Calculations on TaNbIr2 (space group P4/mmm) with r2SCAN yield a quadrupole coupling size (Nb) of 1.94 MHz, a highest NQR line (Nb) of 0.323 MHz, a field gradient Vzz (Ir) of 4.33 ×10²¹ V/m², a field gradient's asymmetry (Ir) of 0.00, a quadrupole coupling size (Ir) of 85.3 MHz and a highest NQR line (Ir) of 42.7 MHz. Calculations on K2Ir3O9 (space group I23, no. 197) with r2SCAN yield a quadrupole coupling size (Ir) of 409 MHz and a highest NQR line (Ir) of 218 MHz. With r2SCAN, we obtain for Sr2IrCuN (space group P4/mmm, no. 123) a quadrupole coupling size (Ir) of 1101 MHz and a highest NQR line (Ir) of 551 MHz. Calculations on Lu3Ru2Hg (space group P4/mmm, no. 123) with r2SCAN yield a quadrupole coupling size (Hg) of 94.7 MHz and a highest NQR line (Hg) of 47.3 MHz. Calculations on CaAuScSe3 (space group P21/m, no. 11) with r2SCAN yield a quadrupole coupling size (Au) of 259 MHz and a highest NQR line (Au) of 130 MHz. With r2SCAN, we obtain for CsAu(N3)4 (space group C2/c, no. 15) a quadrupole coupling size (Au) of 220 MHz and a highest NQR line (Au) of 110 MHz. With r2SCAN, we obtain for CaIr2Si2 (space group I4/mmm) a quadrupole coupling size (Ir) of 88.3 MHz and a highest NQR line (Ir) of 44.1 MHz. With r2SCAN, we obtain for Cs3Na2HgF9 (space group P-3m1, no. 164) a quadrupole coupling size (Hg) of 7.68 MHz and a highest NQR line (Hg) of 3.84 MHz.